{"compound": "tetragonal Ca4GeTe5", "space_group": "I4, No. 79", "method": "AM05", "mh* (harmonic average over directions) [mₑ]": 0.735}